DFT results

Formula & Symmetry & Theory & Remark & low-frequency dielectric constant \\
\hline
yttrium tantalum niobium oxide Y$_{6}$TaNbO$_{14}$ & C2 & PBEsol & - & 24.5 \\
copper scandium indium oxide Cu$_{3}$ScIn$_{2}$O$_{6}$ & C2/m & PBEsol & doubtful & 10.8 \\
Li3Al2GaO6 & Cm & r2SCAN & - & 8.2 \\
radium calcium tungsten oxide Ra$_{2}$CaWO$_{6}$ & Fm-3m & PBEsol & - & 27.4 \\
calcium lutetium oxide Ca$_{3}$Lu$_{4}$O$_{9}$ & R3 & PBEsol & - & 17.3 \\
La4AlGa3O12 & P-1 & r2SCAN & doubtful: this method may have relaxed the cell to another structure than the given one & 29.0 \\
barium silver copper sulfide BaAgCuS$_{2}$ & Cmme & PBEsol & doubtful & 20.8 \\
Ca3HfSn2N6 & C2/m & PBEsol & - & 35.6 \\
Na$_{2}$In$_{2}$AsP & P-1 & PBEsol & doubtful & 19.1 \\
Li2Ta5NbO16 & Pc & PBEsol & - & 29.5 \\
Al2SnTe & I-42d & PBEsol & doubtful & 15.8 \\
AgSbO$_{2}$ & P2$_{1}$/m & PBEsol & - & 14.1 \\
Al$_{2}$GeTe & I-42d & PBEsol & doubtful & 14.2 \\
Cu2AgAuGa4O8 & C2/m & PBEsol & doubtful & 11.8 \\
Ga$_{2}$AlB$_{5}$N$_{8}$ & R3m & r²SCAN+D3(BJ) & - & 9.6 \\
strontium calcium hafnium oxide Sr$_{3}$Ca$_{3}$HfO$_{8}$ & C2/m & PBEsol & - & 17.1 \\
potassium hafnium hydride K$_{2}$HfH$_{6}$ & P-62m & PBEsol & - & 7.0 \\
cesium aluminum selenide CsAlSe$_{2}$ & C2/c & PBEsol & - & 8.0 \\
Rb2OsO4 & I-42m & PBEsol & - & 4.9 \\
beryllium zinc sulfide BeZnS$_{2}$ & Cm & PBEsol & - & 8.3 \\
CsPbIBr2 & Cmc21 & PBEsol & doubtful & 15.4 \\
calcium vanadium oxide Ca$_{2}$V$_{2}$O$_{7}$ & C2/m & PBEsol & - & 9.6 \\
Cd$_{4}$SeS$_{3}$ & P-43m & PBEsol & doubtful & 10.6 \\
magnesium palladium oxide Mg$_{2}$PdO$_{4}$ & Cmmm & PBEsol & - & 9.0 \\